{"formula": "Ca4Au4AsPBi2", "sg": "P3m1", "xc": "DFT-r2SCAN", "volume per atom [Å3/atom]": 24.2}